First-principles data

With r²SCAN, we obtain for an O atom (bonded to 2 Ga and 1 Zn; 3.05 Å from the defect) at an O vacancy holding one H (charge +1; as H on metal; the missing O was bonded to 2 In and 2 Zn; nearest metals Zn at 1.7 Å, In at 2.3 Å, Zn at 2.4 Å, In at 2.8 Å and Zn at 4.3 Å) in low-density a-InGaZnO<sub>4</sub> model with ρ = 5.24 g·cm⁻³ (remark: such values missed their lab check; a learned potential made the glass; includes a lasting rearrangement of the glass) a quadrupole coupling C_Q of ¹⁷O of 3.77 MHz and a field-gradient asymmetry η of 0.78. With r²SCAN, we obtain for a boron–oxygen defect pair (BGa–OAs) in cubic gallium monoarsenide (charge state -1) (remark: such values missed their lab check, which had only other elements; one k-point can split like atoms by about 0.3 eV) an initial-state Ga 2p binding-energy shift from the perfect crystal (one atom 2.4 Å from the defect's centre) of 0.24 eV, an initial-state Ga 2p binding-energy shift from the perfect crystal (mean over 2 atoms 3.0 Å from the defect's centre) of 0.09 eV, an initial-state Ga 2p binding-energy shift from the perfect crystal (mean over 2 atoms 3.8 Å from the defect's centre) of -0.27 eV, an initial-state Ga 2p binding-energy shift from the perfect crystal (mean over 2 atoms 4.7 Å from the defect's centre) of -0.42 eV, an initial-state Ga 2p binding-energy shift from the perfect crystal (one atom 5.4 Å from the defect's centre) of -0.32 eV and an initial-state Ga 2p binding-energy shift from the perfect crystal (one atom 5.6 Å from the defect's centre) of -0.39 eV. Calculations on a Mo atom (in Cl3MoO; bonded to O and 3 Cl, and to Co of the surface) of the adsorbed product of the step MoOCl4 → MoOCl3* + Cl* on clean Co(0001) surface (adsorbate coverage of 1.19 per nm²) with RPBE ΔSCF on r2SCAN+rVV10 geometries (remark: not checked against measurements; the product may have lower forms; about the mean of a spin-split line; less sure for a transition metal in a compound) yield a core-level Mo 3d5/2 binding-energy shift (relative to Mo bonded to O and 4 Cl in gaseous MoOCl4, after adding the adsorbate-free surface's work function) of -6.20 eV. Calculations on Cl-precovered Mo(110) (8.0 Cl per nm²) with adsorbed Zn(C<sub>2</sub>H<sub>5</sub>)<sub>2</sub> (cell cross-section 1.12 nm^2) with optB88-vdW//rev-vdW-DF2 (remark: the same calculation in rev-vdW-DF2 missed its lab check on clean surfaces; the layer rearranges into a higher form than its reference, and a lower one may exist; an adsorbed state may be short-lived; it may split as it lands) yield a change in adsorption energy from the clean surface (positive if weaker) of 1.19 eV.